Na2CdSnSTe3 (space group Cm, monoclinic) by DFT-PBEsol → Hill shear modulus 4.97 GPa, E_Hill 13.80 GPa, Poisson's ratio ν_H in the Hill approximation 0.389, speed of sound (longitudinal, polycrystalline) 2.466 km/s, transverse sound velocity v_t of the polycrystalline aggregate 1.051 km/s, Debye temperature from elastic constants 111.5 K
AgAuO2 (space group Cmcm, orthorhombic), at the lattice parameters of NaAuO2 by vdW-DF2 → density of states within about 0.2 eV of the Fermi energy 0.130 states/eV per atom
HfPd (space group P21/m, monoclinic) by DFT-HSE06 → computed band gap E_g 0.0 eV
SrCaAl2Si2O8F2 (space group C2, monoclinic) by DFT-r2SCAN → highest Gamma-point phonon wavenumber of the calculated cell 961.1 cm⁻¹, energy of mixing ΔE_mix (reference states: CaAlSiO4F and SrAlSiO4F, both in space group C2/c) 1.089 meV atom⁻¹
MgZn2Al2O6 (space group R3m, rhombohedral) by DFT-PBEsol → Debye temperature from elastic constants 543.3 K
SrMg2PtZn (space group I4mm) by DFT-HSE06 → computed band gap E_g 0.0 eV
Ga2Se2Te (space group R-3m), -0.5% biaxial strain in the (0001) plane by DFT-HSE06 → density of states within about 0.2 eV of the Fermi energy 0.197 states/eV per atom
V3Al (space group Pm-3n) by DFT-r2SCAN (remark: doubtful) → min. optical phonon freq. at Γ (imag. as negative) 61.60 cm⁻¹
CrRh2Sn (space group I4/mmm, tetragonal), -2% uniaxial deformation along [110] by TM → net spin moment 0.0 μB per atom
Pb4Se2STe (space group Cm), +2% uniaxial strain along [001] by DFT-HSE06 → min. optical phonon freq. at Γ (imag. as negative) 24.25 cm⁻¹
BaPdLi2 (space group R-3m, rhombohedral), at the lattice parameters of BaPdAg2 by DFT (LDA) → min. optical phonon freq. at Γ (imag. as negative) -25.30 cm⁻¹
Si4Ge2SnC (space group Cm, monoclinic) by DFT (LDA) → computed band gap E_g 0.0 eV
CaAg2SiSe3S (space group P1, triclinic) by TM (remark: doubtful: it relaxed to a cell whose proportions differ from the given one's by over 8%) → volume 23 A^3/atom
BaAg2SnS2Se2 (space group C2), +2% biaxial strain in the (001) plane by TM → ΔE vs. the undeformed cell 2.641 meV atom⁻¹, avg. in-plane stress (+ = tension) 0.911 GPa
CrGa2S4 (space group P-3m1, trigonal), biaxially strained by +1.5% in the (0001) plane, cell otherwise fixed by DFT-r2SCAN → net spin moment 0.6 μB per atom
Ag4SnBi (space group P4/mmm, tetragonal) by DFT-PBEsol (remark: without LO-TO splitting) → highest optical phonon frequency at Γ 142 cm⁻¹